DFT results

C16H8F6O6S2 (space group P-1), under an applied pressure of 1.5 GPa / DD-r²SCANH / theoretical smallest direct gap: 3.912 eV
BaSrMgH6 (space group P3m1) / HSE06 hybrid DFT / theoretical smallest direct gap: 4.005 eV / shear modulus (Hill average): 34.50 GPa / Young's modulus (Hill average): 81.43 GPa / elastic constant C11: 93.02 GPa / elastic constant C12: 15.33 GPa / elastic constant C13: 21.47 GPa
RbBrF2 (space group R-3m) / vdW-DF-cx / theoretical smallest direct gap: 2.739 eV
ZnCd2Sn3O6 (space group P4mm) / SCAN (remark: doubtful: the gap is so narrow that the bands may be crossed or inverted) / theoretical smallest direct gap: 0.859 eV
orthorhombic-II hafnium(IV) oxide, under biaxial strain of +3% in the (001) plane / PBE0-1/3 / theoretical smallest direct gap: 6.549 eV [measured: unstrained HfO2 (phase not stated): smallest direct gap = 5.9 eV]
CsLiTeBr4Cl2 (space group C2), under an applied pressure of 2 GPa / GW (G₀W₀@r²SCAN) / theoretical smallest direct gap: 4.361 eV
K3Ag2AuAs2 (space group C2/m), +2.4% biaxial (001) strain at constant perpendicular cell length / HSEsol / theoretical smallest direct gap: 1.641 eV
KB3S5 (space group P1) / DFT-LDA / theoretical smallest direct gap: 2.471 eV
B5AlN4P2 (space group R3), +0.5% biaxial strain in the (0001) plane / AM05 / theoretical smallest direct gap: 2.480 eV
calcium dicarbide (CaC2) (space group I4/mmm), under biaxial strain of -2.4% in the (110) plane / DFT (PBEsol) / theoretical smallest direct gap: 2.033 eV
Pb2GeS3 (space group Amm2) / HSE06 hybrid DFT / theoretical smallest direct gap: 1.437 eV
cinnabar mercury(II) telluride / GW (G₀W₀@PBE) / theoretical smallest direct gap: 1.148 eV [measured: HgTe (zincblende, F-43m): band gap = 0.0 eV (298 K, zero-gap, direct)]